First-principles data

## GaN in the P63mc structure containing 9.2×10²⁰ zinc impurities per cubic centimeter on 2.08% of the gallium lattice positions, neutral dopants in a periodic supercell, undoped r2SCAN lattice parameters, without SOC
LAK on r2SCAN geometries results
remark: not checked against measurements
Fermi level below the valence band edge: 0.103 eV
Fermi level below the conduction band edge: 2.742 eV

## reaction ScHCl2* + H* → ScCl2* + H2* on the Al/Sc-terminated Al3Sc(111) surface
harmonic transition-state theory on RPBE//rev-vdW-DF2 results
remark: the saddle is only one stage's, and another may be higher; DFT didn't follow the whole path
log10 of the forward rate constant in s⁻¹ (200 °C, per site at unit coverages): 4.4
log10 of the forward rate constant in s⁻¹ (300 °C, per site at unit coverages): 6.0
log10 of the forward rate constant in s⁻¹ (400 °C, per site at unit coverages): 7.1
log10 of the backward rate constant in s⁻¹ (300 °C, per site at unit coverages): 8.7

## tungsten (Im-3m), substitutional Cr (W site) at the 1/2⟨111⟩ dislocation of screw character, 1/2⟨111⟩ dislocation, line along ⟨111⟩, one defect every 8.2 Å along the dislocation
r2SCAN on PBEsol geometries results
remark: this method missed its lab check
binding energy to the dislocation (positive if they attract): 0.17 eV

## sinoite (disilicon dinitride oxide), tungsten interstitial (W_i), each chemical potential set to the energy per atom of the pure element
r2SCAN with HSE06 band edges results
remark: a lower state may be missing; not checked against measurements
formation energy with Fermi level in mid gap: 7.81 eV
most stable charge with Fermi level in mid gap: 0.00 e

## Ru interstitial in a-Ta2O5, q = 0, mean over supercells
r2SCAN+rVV10 on r2SCAN geometries results
remark: not checked against measurements; a learned potential made the glass
barrier to migrate 10 Å from its lowest site: 2.17 eV

## clean Si0.25Ge0.75(001)-2×1, band of the rock of SiH3 bonded to Si (2 modes per cell) at the reacting site after the step Si2H6(g) → Si2H5* + H* (at the two atoms of one dimer (bare Si and bare Si)), simulation cell of 2.5 nm²
PBEsol results
remark: not checked against measurements; the product may have lower forms
infrared intensity (per cell, field normal to the surface): 1.8 km/mol

## silicon oxycarbide (amorphous, 9 at% C, 0 at% H, model formula Si42C10O64), one Kr atom, at one supercell's bottleneck, ringed by 12 Si, 1 C and 11 O atoms and centred 2.78 Å from the nearest atom of the empty host, with a closest Kr–O contact of 2.90 Å
transition-state theory on r2SCAN+rVV10 results
remark: not checked against measurements; the glass is a bond-switching model; may hold only below about 10^4 Pa; uncertain by an order of magnitude or more; a real film may be far more permeable
log10 of the permeability in mol/(m s Pa) (that cell's, dilute gas, 25 °C): -15.5

## amorphous indium gallium zinc oxide with an atomic ratio of In:Ga:Zn = 3:1:2, O atom (bonded to 1 In, 1 Ga and 2 Zn at 1.89 to 2.14 Å), non-defective cell, melt-quench realization 5
LAK on r2SCAN geometries results
remark: such values missed their lab check; a learned potential made the glass
quadrupole coupling C_Q of ¹⁷O: 2.52 MHz

## gas-phase reaction SiH3OC(CF3)(CHC(CF3)(O)) → Hhfac + SiH2, Hhfac: hexafluoroacetylacetone (enol)
ωB97M(2)//PBE0-D3(BJ) results
remark: not checked against measurements
reaction enthalpy at 298 K: 278.0 kJ/mol

## amorphous indium gallium zinc oxide with an atomic ratio of In:Ga:Zn = 3:2:1, O atom (of those within 4 Å) whose 1s level changes most at interstitial H (charge -1)
HSE06 ΔSCF on r2SCAN geometries results
remark: not checked against measurements; a learned potential made the glass; without the cell's charged background, about 0.2 eV higher per unit of positive charge; some sites aren't minima in HSE06; some sites include a lasting rearrangement of the glass; most sites probably have a lower form
core-level O 1s binding-energy shift (relative to its element's mean in the defect-free film, mean over 7 sites): -0.15 eV
core-level O 1s binding-energy shift (relative to its element's mean in the defect-free film, lowest of 7 sites): -0.88 eV
core-level O 1s binding-energy shift (relative to its element's mean in the defect-free film, highest of 7 sites): 0.79 eV

## abstraction MoI4(g) + SiH3(g) → MoI3(g) + SiH3I(g)
ωB97X-D3(BJ) results
reaction entropy at 298 K and 1 bar: 19.2 J/(mol K)
zero-point contribution to the reaction enthalpy: 8.8 kJ/mol

## Zn substituting for Mo at the (112)[1-10] symmetric tilt grain boundary in C11b MoSi2, 2.44 solute atoms per nm²
PBEsol + Landauer transport results
remark: the same calculation in r2SCAN missed its lab check on pure metals' clean boundaries; may not be converged; sensitive to the cell, as the crystal has few channels
specific resistance added to the clean boundary's: -5.7 fΩ m²
specific resistance: 8.04 fΩ m²
mean electron reflection probability: 53.7 %
Landauer conductance per area: 0.06680 ×10¹⁵ S/m²

## amorphous In-Ga-Zn oxide (In:Ga:Zn = 1:3:2), O atom (bonded to 2 Ga and 1 Zn at 1.85 to 1.98 Å) (the higher in coupling of 2 such), defect-free, quenched sample 1
r²SCAN results
remark: such values missed their lab check; a learned potential made the glass
quadrupole coupling C_Q of ¹⁷O: 4.91 MHz
field-gradient asymmetry η: 0.15

## CNH on Si-terminated TiSi(210) (b < c < a setting)
rev-vdW-DF2 results
net Bader charge on the adsorbate: -1.39 e
work function change on adsorption (one adsorbate per 0.97 nm²): -0.23 eV
highest harmonic wavenumber of the adsorbate: 3306 cm-1

## AlN(10-10) with 1 ML NH2 atop surface Al and 1 ML H atop surface N (one per site), band of the antisymmetric N-H stretch of NH2 bonded to Al (one mode per cell) at the reacting site after the step N-H* + Hf(NEtMe)4 → N-Hf(NEtMe)3* + HNEtMe, simulation cell of 0.9 nm²
rev-vdW-DF2 results
remark: the product may have lower forms
mean length of the stretching bonds: 1.021 Å

## the reaction cyclo[CH(SiH)CHCHCHCH]* → (Cp)* + SiH* on Si-terminated NiSi2(111)
RPBE//rev-vdW-DF2 results
remark: not checked against measurements
reaction energy (each species adsorbed separately): 0.12 eV

## adlayer of RhCp on Rh(211), A = 1.78 nm²
optB88-vdW//rev-vdW-DF2 results
remark: not checked against measurements; lies above a mixture of thinner and denser layers in rev-vdW-DF2
mean formation energy per adsorbate (3.9 per nm², against Rh(s), CH4(g) and H2(g)): 4.70 eV

## a-SiO2 slab with 4.1 surface OH per nm², (dimethylamino)trimethylsilane adsorbed, supercell area of 1.45 nm²
transition-state theory on rev-vdW-DF2//r2SCAN+rVV10 results
remark: not checked against measurements; one patch of a glass that a learned potential made; the slab has a lower form
Arrhenius activation energy of molecular desorption (250 °C): 0.98 eV
log10 of the rate constant of molecular desorption in s⁻¹ (150 °C): 6.8
log10 of the rate constant of molecular desorption in s⁻¹ (250 °C): 9.0
log10 of the rate constant of molecular desorption in s⁻¹ (350 °C): 10.5
log10 of the rate constant of molecular desorption in s⁻¹ (450 °C): 11.6

## dissociative attachment process e + CF3CH2OCF2CHF2 → H⁻ + CHF2CF2OCHCF3 in the gas phase, parent molecule: 1,1,2,2-tetrafluoroethyl 2,2,2-trifluoroethyl ether
B2GP-PLYP-D3(BJ)//ωB97X-D3(BJ) results
remark: not checked against measurements
thermochemical threshold energy at 0 K: 3.67 eV

## the gas-phase dissociative ionization e⁻ + AlH3(NMe3) → AlH3 + NMe3⁺ + 2 e⁻
PBE0-D3(BJ)//ωB97X-D3(BJ) results
remark: not checked against measurements
thermochemical threshold energy at 0 K: 8.93 eV

## non-crystalline InGaZnO4 formed by cooling at 270 kelvin per picosecond, In atom (neighbours O at 2.12, 2.18, 2.20, 2.21 and 2.32 Å; nearest metal Ga at 3.02 Å; 3.52 Å from the defect) at an O vacancy holding one H (charge 0; as H on metal; the missing O was bonded to 2 In and 2 Zn; nearest metals Zn at 1.9 Å, In at 2.0 Å, In at 2.5 Å, Zn at 2.8 Å and In at 3.5 Å)
HSE06 on r2SCAN geometries results
remark: not checked against measurements; a learned potential made the glass; this method's Ga and In couplings were 30 to 70% too small in two measured radicals; the isotropic part lacks core polarization; this form is never the stable one in HSE06
isotropic ¹¹⁵In hyperfine coupling: 299 MHz
principal ¹¹⁵In hyperfine value (smallest in size): 254 MHz
principal ¹¹⁵In hyperfine value (middle in size): 258 MHz
principal ¹¹⁵In hyperfine value (largest in size): 384 MHz

## pristine Cu(111), reaction EtSH → SH* + C2H5* (EtSH = ethanethiol), supercell area of 0.88 nm²
r2SCAN+rVV10 results
remark: this method missed its lab check on barriers
activation barrier (from the adsorbed state): 0.97 eV
transition-state energy (relative to the separated reactants): 0.04 eV

## gas-phase electron-impact dissociative ionization e + WF4(OH) → WF3(OH)⁺ + F + 2e
r2SCAN-D4//ωB97X-D3(BJ) results
remark: not checked against measurements
thermochemical threshold energy at 0 K: 13.09 eV

## amorphous Ga-Zn oxide (Ga:Zn = 1:5), O atom (neighbours Ga at 1.83 Å (which has 4 O), Zn at 1.95 Å (4 O), Zn at 2.04 Å (4 O), Zn at 2.10 Å (5 O)), defect-free, quenched sample 2
LAK ΔSCF on r2SCAN geometries results
remark: not checked against measurements; a learned potential made the glass
core-level O 1s binding-energy shift (relative to its element's mean in the defect-free film): 0.12 eV